First-principles data

At the GGA-PBEsol level, FeNi4Rh in Amm2 (remark: without LO-TO splitting) shows a top zone-centre optical mode of 291 cm⁻¹.

According to r²SCAN, GaNi2Y2 in Immm has an a of 4.171 Å, a lattice constant b of 5.324 Å, a lattice constant c of 8.267 Å, a crystal density of 6.601 g/cm^3, a nearest-neighbor distance averaged over all atoms of 2.636 Å and a shortest center-to-vertex distance in the Ni coordination polyhedron of 2.480 Å.

According to MACE-MPA-0 (machine-learned potential), Ag2GeTe4Zn in I-42m has a formation energy from the elements of -0.2 eV atom⁻¹.

According to HSE, GeSi3Te4Ti4 in I-42m (remark: doubtful: it includes the strain energy of another functional's geometry) has a formation energy from the elements of -0.7 eV atom⁻¹.